Simulation summary

Formula & System & Method & Isotropic ¹¹B hyperfine coupling constant [MHz] & b(¹¹B) (A∥ = a + 2b) [MHz] & Nuclear quadrupole coupling constant of ¹¹B [MHz] & Voronoi spin population of the atom [electrons] \\
\hline
h-boron nitride & Be–Si complex (Be_B–Si_B), at the measured lattice, charge +1, spin 1/2, about C1 symmetry, nucleus: B with 3 N at 1.43 to 1.45 Å, 1.45 Å from the atom with the most spin & DD-PBE0 on HSE06 geometries & -20.3 & 3.26 & 3.69 & -0.018 \\